1. bare W(110), Ta atom (bonded to 5 Cl, and to 3 W of the surface) of intact adsorbed TaCl5, coverage 0.88 per nm²: r²SCAN+rVV10 (remark: partly dissociated, with a bond stretched by over 18%; at best metastable, as a reacted form is lower) shortest Ta–Cl bond 2.33 angstrom, d_max(Ta–Cl) 2.81 angstrom, d_min(Ta_ads–W_surf) 2.58 angstrom, longest Ta–W(surf) bond length 3.20 angstrom, perpendicular height above the outermost heavy atom of the adsorbate-free substrate 2.4 angstrom
2. adsorbed HCOO on Ru(0001) bearing 1.3 preadsorbed 2,4-dimethylpentadienyl (dmpd) groups per nm², 1.59 nm² cell, dmpd: 2,4-dimethylpentadienyl: RPBE//rev-vdW-DF2 (remark: the same calculation in rev-vdW-DF2 missed its lab check on clean surfaces) reaction energy to form it from the gases H2O, CH4 and H2 1.56 eV